{"formula": "initially bare MgO(100), after replacing 2.8 O per nm² by 2 F each", "case": "reaction O(surface) + F2(g) → 2 F(surface) + 1/2 O2(g), 1.41 nm² cell", "xc": "rev-vdW-DF2//r2SCAN+rVV10", "remark": "not checked against measurements; a rebuilt layer, which a real surface needn't reach", "average ΔE of reaction over the coverage range from zero to the present coverage [eV]": -4.99}
{"formula": "Si(111) with a full top-site H termination (one H per top Si atom) after adsorbing 2.6 HCl per nm²", "case": "reaction HCl(g) → HCl(surface, split or whole), in-plane supercell area: 1.15 nm2", "xc": "rev-vdW-DF2//r2SCAN+rVV10", "remark": "r2SCAN+rVV10 missed its lab check on metals; a rebuilt layer, which a real surface needn't reach", "average ΔE of reaction over the coverage range from zero to the present coverage [eV]": -0.55, "mean energy of reaction for raising the coverage from 1.7 per nm² to this value [eV]": -0.95}
{"formula": "initially bare m-ZrO2(-111) after adsorption of 10.5 HF/nm²", "case": "reaction HF(g) → HF(surface, split or whole), in-plane supercell area: 1.33 nm2", "xc": "HSE06//r2SCAN+rVV10", "remark": "not checked against measurements; a rebuilt layer, which a real surface needn't reach", "average ΔE of reaction over the coverage range from zero to the present coverage [eV]": -1.28, "mean energy of reaction for raising the coverage from 6.8 per nm² to this value [eV]": -0.71}
{"formula": "initially unpassivated TiN(100) with oxygen adsorbed to an areal density of 2.8 atoms/nm²", "case": "reaction 1/2 O2(g) → O(surface), in-plane supercell area: 0.71 nm2", "xc": "rev-vdW-DF2//r2SCAN+rVV10", "remark": "not checked against measurements; a rebuilt layer, which a real surface needn't reach", "average ΔE of reaction over the coverage range from zero to the present coverage [eV]": -2.89, "mean energy of reaction for raising the coverage from 1.4 per nm² to this value [eV]": -2.76}
{"formula": "hydroxylated m-HfO2(001) (7.6 bridging OH nm⁻²) after exchange of 7.6 OH nm⁻² for Br", "case": "reaction OH(surface) + HBr(g) → Br(surface) + H2O(g), in-plane supercell area: 1.05 nm2", "xc": "RPBE//r2SCAN+rVV10", "remark": "not checked against measurements", "average ΔE of reaction over the coverage range from zero to the present coverage [eV]": 0.36, "mean energy of reaction for raising the coverage from 5.7 per nm² to this value [eV]": 1.08}
{"formula": "Ge(100) slab with F surface coverage of 6.3 atoms per square nanometre, built from the bare p(2×2) surface with buckled dimers", "case": "reaction HF(g) → F(surface) + 1/2 H2(g), in-plane supercell area: 1.28 nm2", "xc": "HSE06//r2SCAN+rVV10", "remark": "r2SCAN+rVV10 missed its lab check on metals", "average ΔE of reaction over the coverage range from zero to the present coverage [eV]": -0.73}
{"formula": "OH-terminated a-Al2O3 (rearranged) after substitution of Cl for 0.9 OH per nm²", "case": "reaction OH(surface) + HCl(g) → Cl(surface) + H2O(g), in-plane supercell area: 1.11 nm2", "xc": "RPBE//r2SCAN+rVV10", "remark": "not checked against measurements; one patch of a glass that a learned potential made", "average ΔE of reaction over the coverage range from zero to the present coverage [eV]": -0.31}
{"formula": "initially bare Si0.5Ge0.5(100), with buckled dimers (p(2×2)), after adsorbing 6.5 F per nm²", "case": "reaction F(g) → F(surface), in-plane supercell area: 1.23 nm2", "xc": "RPBE//r2SCAN+rVV10", "remark": "r2SCAN+rVV10 missed its lab check on metals; a rebuilt layer, which a real surface needn't reach; one random arrangement of the alloy", "average ΔE of reaction over the coverage range from zero to the present coverage [eV]": -5.01}
{"formula": "pristine InP(110) after adsorption of 0.7 HF/nm²", "case": "reaction HF(g) → HF(surface, split or whole), in-plane supercell area: 1.47 nm2", "xc": "rev-vdW-DF2//r2SCAN+rVV10", "remark": "r2SCAN+rVV10 missed its lab check on metals", "average ΔE of reaction over the coverage range from zero to the present coverage [eV]": -0.81}
{"formula": "initially clean bixbyite Y2O3(111) with 0.5 O atoms per nm² each replaced by 2 Cl", "case": "reaction O(surface) + 2 HCl(g) → 2 Cl(surface) + H2O(g), in-plane supercell area: 1.94 nm2", "xc": "r2SCAN+rVV10", "remark": "not checked against measurements", "average ΔE of reaction over the coverage range from zero to the present coverage [eV]": -3.94}
{"formula": "F-covered Mo(100) at a coverage of 2.5 F atoms/nm², starting from the clean surface", "case": "reaction 1/2 F2(g) → F(surface), in-plane supercell area: 0.79 nm2", "xc": "rev-vdW-DF2//r2SCAN+rVV10", "remark": "r2SCAN+rVV10 missed its lab check; a rebuilt layer, which a real surface needn't reach; r2SCAN+rVV10's magnetism here may be an artefact", "average ΔE of reaction over the coverage range from zero to the present coverage [eV]": -4.29, "mean energy of reaction for raising the coverage from 1.3 per nm² to this value [eV]": -4.26}
{"formula": "initially bare cubic TaN(100), after adsorbing 7.8 Cl per nm²", "case": "reaction 1/2 Cl2(g) → Cl(surface), 0.77 nm² cell", "xc": "rev-vdW-DF2//r2SCAN+rVV10", "remark": "not checked against measurements; r2SCAN+rVV10's magnetism here may be an artefact; the starting surface has a lower form", "average ΔE of reaction over the coverage range from zero to the present coverage [eV]": -2.54, "mean energy of reaction for raising the coverage from 5.2 per nm² to this value [eV]": -2.23}
{"formula": "N-covered Ir(111) at a coverage of 1.3 N atoms/nm², starting from the clean surface", "case": "reaction NH3(g) → N(surface) + 3/2 H2(g), in-plane supercell area: 0.76 nm2", "xc": "RPBE//r2SCAN+rVV10", "remark": "r2SCAN+rVV10 missed its lab check", "average ΔE of reaction over the coverage range from zero to the present coverage [eV]": 0.96}
{"formula": "initially pristine wurtzite ZnO(10-10) with HCl adsorbed at 1.5 nm⁻²", "case": "reaction HCl(g) → HCl(surface, split or whole), in-plane supercell area: 1.34 nm2", "xc": "RPBE//r2SCAN+rVV10", "remark": "not checked against measurements", "average ΔE of reaction over the coverage range from zero to the present coverage [eV]": -1.78, "mean energy of reaction for raising the coverage from 0.7 per nm² to this value [eV]": -1.94}
{"formula": "AlN(0001), with NH2 on three in four of the top Al atoms and NH3 on the rest, after replacing 6.0 NH2 per nm² by Cl", "case": "reaction NH2(surface) + 1/2 Cl2(g) → Cl(surface) + 1/2 N2(g) + H2(g), 1.00 nm² cell", "xc": "r2SCAN+rVV10", "remark": "not checked against measurements; a rebuilt layer, which a real surface needn't reach; the polar slab has an unscreened field", "average ΔE of reaction over the coverage range from zero to the present coverage [eV]": -0.85}
{"formula": "HBr-adsorbed anatase TiO2(101) (0.9 HBr/nm², initially bare)", "case": "reaction HBr(g) → HBr(surface, split or whole), in-plane supercell area: 1.16 nm2", "xc": "rev-vdW-DF2//r2SCAN+rVV10", "remark": "not checked against measurements", "average ΔE of reaction over the coverage range from zero to the present coverage [eV]": -0.94}
{"formula": "initially bare NiSi(010), in the setting Pnma, whose b is the shortest axis, after adsorbing 10.6 H per nm²", "case": "reaction 1/2 H2(g) → H(surface), 1.13 nm² cell", "xc": "RPBE//r2SCAN+rVV10", "remark": "not checked against measurements; a rebuilt layer, which a real surface needn't reach; the starting surface has a lower form", "average ΔE of reaction over the coverage range from zero to the present coverage [eV]": -0.19, "mean energy of reaction for raising the coverage from 7.1 per nm² to this value [eV]": -0.03}
{"formula": "rearranged form of amorphous InGaZnO4 with OH, after replacing 0.9 OH per nm² by Br", "case": "reaction OH(surface) + HBr(g) → Br(surface) + H2O(g), 1.16 nm² cell", "xc": "rev-vdW-DF2//r2SCAN+rVV10", "remark": "not checked against measurements; one patch of a glass that a learned potential made", "average ΔE of reaction over the coverage range from zero to the present coverage [eV]": -1.11}
{"formula": "S-covered Ru(0001) at a coverage of 11.9 S atoms/nm², starting from the clean surface", "case": "reaction H2S(g) → S(surface) + H2(g), in-plane supercell area: 0.76 nm2", "xc": "r2SCAN+rVV10", "remark": "this method missed its lab check; a rebuilt layer, which a real surface needn't reach", "average ΔE of reaction over the coverage range from zero to the present coverage [eV]": -1.64}
{"formula": "1L-MoS2 after S → 2 O exchange at 0.7 S sites per nm²", "case": "reaction S(surface) + O2(g) → 2 O(surface) + 1/2 S2(g), in-plane supercell area: 1.40 nm2", "xc": "r2SCAN+rVV10", "remark": "not checked against measurements", "average ΔE of reaction over the coverage range from zero to the present coverage [eV]": -1.11}
{"formula": "initially bare NiAl(110), after adsorbing 1.1 S per nm²", "case": "reaction H2S(g) → S(surface) + H2(g), 0.92 nm² cell", "xc": "RPBE//r2SCAN+rVV10", "remark": "r2SCAN+rVV10 missed its lab check", "average ΔE of reaction over the coverage range from zero to the present coverage [eV]": -1.23}
{"formula": "H-covered Cu(111) at a coverage of 1.5 H atoms/nm², starting from the clean surface", "case": "reaction 1/2 H2(g) → H(surface), in-plane supercell area: 0.66 nm2", "xc": "rev-vdW-DF2//r2SCAN+rVV10", "remark": "r2SCAN+rVV10 missed its lab check", "average ΔE of reaction over the coverage range from zero to the present coverage [eV]": -0.20}
{"formula": "reconstruction of the clean β-phase Ga2O3 (010) face, with 7.3 O removed per nm² and 2 Cl put in place of each", "case": "reaction O(surface) + 2 HCl(g) → 2 Cl(surface) + H2O(g), in-plane supercell area: 1.37 nm2", "xc": "HSE06//r2SCAN+rVV10", "remark": "not checked against measurements; a rebuilt layer, which a real surface needn't reach", "average ΔE of reaction over the coverage range from zero to the present coverage [eV]": -1.32, "mean energy of reaction for raising the coverage from 5.1 per nm² to this value [eV]": -0.54}
{"formula": "reconstructed hydroxylated hexagonal La2O3(0001) (OH-terminated) with 0.8 OH/nm² replaced by F", "case": "reaction OH(surface) + 1/2 F2(g) → F(surface) + 1/2 O2(g) + 1/2 H2(g), in-plane supercell area: 1.20 nm2", "xc": "RPBE//r2SCAN+rVV10", "remark": "not checked against measurements", "average ΔE of reaction over the coverage range from zero to the present coverage [eV]": -1.32}